## Al7BN8 (Cm), C on B's site, an ordered alloy, in the growth that favours it most, with chemical potentials relative to the elements of 0 eV for C and -1.72 eV for B
r2SCAN with HSE06 band edges results
remark: the host itself is unstable; the chemical potentials are unsure; an unsure finite-size correction; not checked against measurements
formation energy with Fermi level at valence band top (charge -3): 16.50 eV